r2SCAN predicts that FeAlGe(001) surface (P4/nmm) (5.5 Å film) has a surface formation energy of 1.49 J/m2.
HISS gives Ca3NiAl3Si2(10-10) surface (P-62m) (11.8 Å film) a computed bandgap energy of 0.00 eV.
PBEsol predicts that Y3Pd2Mg (P4/mmm) has an atomic volume of 22.8 Å^3/atom.
PBEsol gives CaSnF6(001) surface (Fm-3m) (8.4 Å film) a VBM depth below vacuum of 9.53 eV.
r2SCAN predicts that Pt4NiAl4Co (Amm2) has a heat of formation of -0.80 eV/atom.
PBEsol gives the (11-20) surface of TiPd4Al3 (R-3m) (6.5 Å film) a DOS within ~0.2 eV of EF of 0.550 states/eV per atom.
PET-OMAD-S (machine-learned potential) gives ordered Sn0.6Si0.2Ge0.2 (Imm2) an atomic volume of 28.7 Å^3/atom.
PBEsol gives Ba substituting for Sr (site 2 of 2) in Sr3ScTa2O9 (P-3m1) (1 in 6) an energy of substitution of -0.13 eV.
optB88-vdW predicts that Cd2GeAs4 (Pnma) (remark: doubtful: it includes the strain energy of another functional's geometry) has a heat of formation of -0.06 eV/atom.
PBEsol+D3(BJ) predicts that I_Te in tetradymite-type Bi2Te2Se (R-3m) (1 in 14) (remark: doubtful: it includes the strain energy of another functional's geometry) has an energy of substitution of -0.21 eV.
r2SCAN gives Hf4CuAg3Ge8 (I-42m) a computed bandgap energy of 0.00 eV.
r2SCAN predicts that Au2Ag8Zn(110) surface (C2/m) (7.8 Å film) has a work function of 4.18 eV.
r2SCAN predicts that V_As^0 (site 1 of 2) in ordered InAs0.75Sb0.25 (I-42m) (32-atom cell, from the pure elements) has a formation energy of 2.83 eV.
revTPSS predicts that a neutral P interstitial in BaYPt2P2 (P-3m1) (24-atom cell, from the pure elements) (remark: doubtful: it includes the strain energy of another functional's geometry) has a formation energy of 1.47 eV.
LDA gives ordered In0.5Al0.5P0.5Sb0.5(11-20) surface (R3m) (4.2 Å film) a computed bandgap energy of 1.65 eV.
r²SCAN+rVV10 predicts that V_Pt^0 in Fe3PtPdNi7 (Pmm2) (48-atom cell) has a DOS within ~0.4 eV of EF of 0.598 states/eV per atom, a spin polarization near the Fermi level of -54.60 %, a net magnetic moment of the simulation cell (spin only) of 62.19 μB and a max. atomic spin moment ms of 3.350 μB.
r2SCAN predicts that Ti3Au4(100) surface (I4/mmm) (6.7 Å film) (remark: doubtful) has a surface formation energy of 1.87 J/m2.
MACE-MPA-0+D3(BJ) (machine-learned potential) gives V_Rb^0 in Rb2LiTiCl6 (P-3m1) (30-atom cell, from the pure elements) a formation energy of 2.97 eV.
r2SCAN gives CoCuSn2 (P-3m1) an a of 4.001 Å, a unit-cell parameter c of 5.079 Å, a calculated density of 8.489 g/cm³, a mean distance to the closest neighbouring atom of 2.560 Å and a shortest nearest-neighbor distance of 2.539 Å.
r2SCAN predicts that a (100) slab of CaIr2GaSi (about 8 Å thick (on the ordered crystal's own axes), with Eu for the outermost Ca) has a magnetization M of 0.70 Bohr magnetons per atom.
LDA predicts that V2Zn3HgGa2 (Fmmm) has an atomic volume of 14.0 Å^3/atom.
LDA predicts that MgSc3Fe2(110) surface (P4/mmm) (11.0 Å film) has a max. atomic spin moment ms of 1.984 μB.
PBEsol predicts that V_Ba^0 (site 1 of 2) in Ba3Ti2MnO9 (P-3m1) (45-atom cell) (remark: doubtful) has a net magnetic moment of the simulation cell (spin only) of 7 μB.
HSE06 gives Ba2SbSnP (P21/m) a heat of formation of -0.93 eV/atom.